DFT results

Within DFT (r2SCAN), a Ga atom (with a share of the trapped electrons; neighbours O at 1.87, 1.88 and 1.91 Å; nearest metal Ga at 2.50 Å; 1.5 Å from the defect) at an O vacancy (charge 0; the missing O was bonded to 3 Ga; nearest metals Ga at 1.5 Å, Ga at 1.6 Å, Ga at 2.1 Å, Ga at 3.2 Å and Ga at 3.4 Å) in non-crystalline Ga2O3 (remark: not checked against measurements; a learned potential made the glass; with the core hole its sign may differ) is found to have an initial-state Ga 1s core-level shift (CLS) from the mean Ga binding energy in the defect-free film of -0.12 eV and an initial-state Ga 1s core-level binding energy shift relative to the same atom in the defect-free structure of 0.20 eV.

Within DFT (r2SCAN), a Ga atom (bonded to 5 O; to 4 O without the defect; 3.36 Å from the defect) at an O vacancy holding one H (charge -1; as H on metal; the missing O was bonded to 3 Ga; nearest metals Ga at 1.4 Å, Ga at 1.9 Å, Ga at 2.0 Å, Ga at 3.2 Å and Ga at 3.5 Å) in amorphous In-Ga-O with In:Ga = 1:5 (remark: not checked against measurements; a learned potential made the glass; metals trap two of the electrons, and in HSE06 such forms are almost never as stable as charge +1; without the cell's charged background, about 0.2 eV higher per unit of positive charge; with the core hole its sign may differ) is found to have an initial-state Ga 1s core-level shift (CLS) from the mean Ga binding energy in the defect-free film of -0.24 eV and an initial-state Ga 1s core-level binding energy shift relative to the same atom in the defect-free structure of 0.01 eV.